At the DFT-r2SCAN level, the (131) surface of Na2ZrO3 [C2/c] shows a surface energy of 0.72 J/m².

At the DFT-r2SCAN level, HfMn6Ge6 [P6/mmm] shows a minimum site-exchange energy of two unlike atoms of 2.57 eV.

According to DFT-r2SCAN, Ni7Y3Ge4 [Immm] has an area-weighted mean surface energy from the Wulff construction of 1.437 J/m², an area fraction of the dominant facet family in the Wulff shape of 22 %, an ECS flatness of 1.06, an elongation of the Wulff shape of 1.16, an equilibrium morphology sphericity of 0.94 and a ΔEf (5 nm particle) of -0.383 eV atom⁻¹.

At the r2SCAN+rVV10 level, TiHf3Ba4O12 [Im-3m] shows a mass per unit volume of 7.86 g/cm^3, an energy relative to competing phases of 9 meV per atom and a cohesive energy Ec of 7.06 eV atom⁻¹.